[ωB97M-V/SMD//B3LYP-D4 with no outer waters] aqueous [MoOCl2(OH)2(H2O)]⁻, distorted octahedral, doublet: lowest Mo–Cl WBI = 0.53, max Wiberg BO for Mo–Cl bonds = 0.54, Wiberg bond order between Mo and the oxo ligand = 1.88, minimum Mo–OH Wiberg bond order = 0.70, maximum Mo–OH Wiberg bond index = 0.72, Wiberg index of the molybdenum–water bond = 0.14